HSE06 ΔSCF on r²SCAN geometries predicts that a metal with a share of the trapped electrons at interstitial H (charge -1; with two electrons trapped on metals) in In-Zn-O in the amorphous phase (In:Zn at. ratio 1:1) (remark: not checked against measurements; a learned potential made the glass; most sites may ionize in a larger cell; some sites aren't minima in HSE06; most sites include a lasting rearrangement of the glass; most sites are probably less stable than at charge +1) has a 1σ width of the In 3d core-level shift (CLS) distribution for the 38 sites where that species is In of 0.31 eV.